DFT results

(310)-oriented cubic cobalt monosilicide surface (space group P213), outer planes as cut: Co/Si/Co/Co at depths of 0.0/0.3/0.4/0.5 Å | r²SCAN+rVV10//rev-vdW-DF2 (remark: not checked against measurements) | surface energy σ (at mid-range chemical potentials): 2.80 J m⁻²
GaAs(001)-β2(2×4), clean, neutral Be atom on Ga's site, surface cell area 2.55 nm² | r²SCAN+rVV10 (remark: this method missed its lab check; a carrier lies partly on the slab's underside; may include the trapping of the dopant's carrier) | segregation energy from the sixth atomic layer to the second atomic layer (a fourfold site) (negative if favourable): 0.43 eV | segregation energy from the sixth atomic layer to the second atomic layer (a threefold site) (negative if favourable): 0.00 eV | segregation energy to the 4th atomic layer from the 6th (negative = energetically favored): -0.03 eV